[DFT-PBEsol] Rh3InPb2 (Cmmm): net magnetic moment μ = 0.00 μB/atom